Simulation summary

anatase cell of 8 TiO2 units with 1 of its titanium atoms replaced by silicon, (001) film at -2% biaxial strain, space group P-42m by r2SCAN+rVV10 (remark: not checked against measurements; its symmetry isn't settled) => share of O in the valence band edge 0.95, share of Ti in the valence band edge 0.05, share of Ti in the conduction band edge 0.98
rock-salt MgO, (001) film clamped to the lattice of TiN, space group I4/mmm by r2SCAN+rVV10 (remark: not checked against measurements; functionals give different space groups) => share of O in the valence band edge 0.98, share of O in the conduction band edge 0.51, share of Mg in the conduction band edge 0.49
anatase cell of 8 TiO2 units with 4 of its titanium atoms replaced by germanium, one quasi-random cell, stress-free, space group P2221 by r2SCAN+rVV10 (remark: not checked against measurements) => share of O in the valence band edge 0.98, share of Ti in the conduction band edge 0.98
a (001) superlattice of rutile TiO2 and HfO2, 3 and 1 cation planes in turn, stress-free, space group Imma by r2SCAN+rVV10 (remark: not checked against measurements) => share of O in the valence band edge 0.99, share of Ti in the conduction band edge 0.93
TiO2:N (anatase, 2 N in place of O plus 1 vacant O site per 16 f.u.), lowest arrangement found, stress-free, space group Pm by r2SCAN+rVV10 (remark: not checked against measurements) => share of O in the valence band edge 0.51, share of N in the valence band edge 0.38, share of Ti in the valence band edge 0.11, share of Ti in the conduction band edge 0.97
rutile TiO2 codoped with 1 Al_Ti and 1 F_O per 8 f.u., lowest arrangement found, (110) film at +2% biaxial strain, space group P1 by r2SCAN+rVV10 (remark: not checked against measurements) => share of O in the valence band edge 0.97, share of Ti in the conduction band edge 0.96
anatase TiO2 with 1 La for Ti and 1 Ta for Ti in 8 formula units, lowest arrangement found, stress-free, space group P1 by r2SCAN+rVV10 (remark: not checked against measurements) => share of O in the valence band edge 0.96, share of Ti in the conduction band edge 0.93
perovskite GdScO3, (001) film at -3% biaxial strain, space group P21/m by r2SCAN+rVV10 (remark: not checked against measurements; 4f levels left out) => share of O in the valence band edge 0.95, share of Sc in the conduction band edge 0.75, share of Gd in the conduction band edge 0.16, share of O in the conduction band edge 0.09
rock-salt MgO with 4 Be for Mg in 16 formula units, one quasi-random cell, (001) film at -2% biaxial strain, space group P1 by r2SCAN+rVV10 (remark: not checked against measurements) => share of O in the valence band edge 0.97, share of O in the conduction band edge 0.50, share of Mg in the conduction band edge 0.32, share of Be in the conduction band edge 0.18
rutile TiO2 with 2 Al for Ti and 1 O vacancy in 16 formula units, lowest arrangement found, (100) film at 0% biaxial strain, space group Fmm2 by r2SCAN+rVV10 (remark: not checked against measurements; functionals give different space groups) => share of O in the valence band edge 0.98, share of Ti in the conduction band edge 0.95, share of O in the conduction band edge 0.05
TiO2 (anatase, 8 f.u.) with Ga on 1 of the Ti sites and Cl on 1 of the O sites, lowest arrangement found, stress-free, space group P1 by r2SCAN+rVV10 (remark: not checked against measurements) => share of O in the valence band edge 0.68, share of Cl in the valence band edge 0.27, share of Ti in the conduction band edge 0.96
rutile-type TiO2 with 4 Sc and 4 Ta substituted on the Ti sublattice per 8-formula-unit cell, lowest arrangement found, stress-free, space group P-421m by r2SCAN+rVV10 (remark: not checked against measurements) => share of O in the valence band edge 1, share of Ta in the conduction band edge 0.67, share of Sc in the conduction band edge 0.23, share of O in the conduction band edge 0.09